Calculated properties

low-density non-crystalline InGaZnO4 (mass density 5.24 g/cm³), O atom (bonded to 1 Ga and 2 Zn; 3.99 Å from the defect) at interstitial H (charge +1; as a hydroxyl; nearest metals Ga at 2.4 Å, Zn at 2.7 Å, Zn at 2.9 Å, Zn at 2.9 Å and Ga at 3.1 Å) by LAK on r2SCAN geometries (remark: such values missed their lab check; a learned potential made the glass; the sign means little, as η is near 1) -> ¹⁷O QCC (C_Q) 3.87 MHz